Computed values

Mo₂TaTe₆ in P-6m2; PBEsol+DMFT; theoretical band gap 0.0 eV
Ga₂CoFe₅ in Pbam; PBEsol+DMFT; theoretical band gap 0.0 eV
BaSrLi2P2 in P-3m1; MS-PBEl; theoretical band gap 1.4 eV
ordered Fr₂KI₀.₅Cl₂.₅ in P-3m1, P = 6 GPa; SCAN+rVV10; theoretical band gap 3.6 eV